Simulation summary

Task: estimate the transition-state theory on HSE06-D3(BJ)//r2SCAN+rVV10 result for the reaction C8H17S* + H2O → OctSH + OH* at a full inhibitor layer of 1-octanethiol (bound by OctSH + OH* → C8H17S* + H2O; 4.2 per nm²) on amorphous HfO$_{2}$ surface bearing 6.7 OH groups per nm² (in-plane cell area 1.19 nm², pressure of the gas 10 Pa) (remark: r2SCAN+rVV10 missed its lab check on layers' densities and losses; one patch of a glass that a learned potential made).
Answer: Arrhenius activation energy of the reaction from the adsorbed state at 250 °C 0.78 eV, log10 k$_{fwd}$ (k$_{fwd}$ in s⁻¹, adsorbed reactant) at 250 °C 5.1, log10 k$_{r}$ (reverse reaction, k$_{r}$ in s⁻¹) at 250 °C 2.5, Arrhenius activation energy for desorption of the gaseous product at 250 °C 1.53 eV, log10 of the desorption rate constant of the gaseous product in s⁻¹ at 250 °C 5.6 and decadic logarithm of the reaction probability per incident molecule at 250 °C -2.9

Q: What does transition-state theory on rev-vdW-DF2//r2SCAN+rVV10 give for the reaction O-H* + Hf(MeCp)2Me(OMe) → O-Hf(MeCp)2Me* + MeOH (Hf(MeCp)2Me(OMe) = methoxo(methyl)bis(methylcyclopentadienyl)hafnium) on hydroxylated α-cristobalite SiO$_{2}$(101) (4.9 single silanols/nm²) (in-plane cell area 1.63 nm², pressure of the gas 10 Pa) (remark: this method missed its lab check on sticking probabilities)?
A: The Arrhenius activation energy of the reaction from the adsorbed state at 250 °C is 0.29 eV, the log10 k$_{fwd}$ (k$_{fwd}$ in s⁻¹, adsorbed reactant) at 250 °C is 8.0, the log10 k$_{r}$ (reverse reaction, k$_{r}$ in s⁻¹) at 250 °C is 4.9 and the decadic logarithm of the reaction probability per incident molecule at 250 °C is -2.9.